First-principles data

Crystal  System  Theory  Remark  Ir 4f7/2 XPS peak position on a Fermi-referenced binding-energy scale calibrated with one measured line [eV]  E_B(Ir 4f7/2) − E_B(substrate Ir 4f7/2) [eV]  Ir 4f7/2 BE shift from the substrate line (initial-state part only) [eV]  Final-state component of the Ir 4f7/2 CLS (referenced to the substrate line) [eV]
(2×2)-O_fcc/Ir(111) at θ_O = 0.25  surface Ir atom (bonded to 9 Ir, and to I of the adsorbate; 1.3 Å below the adsorbate-free surface's top heavy atom; one of 3 alike) beside reacted HI (split into I (on Ir) and H (on O)), surface coverage 0.98 nm⁻²  r²SCAN ΔSCF on r²SCAN+rVV10 geometries  its lab check passed, but had no case like this; other products may be lower  60.48  -0.33  -0.36  0.03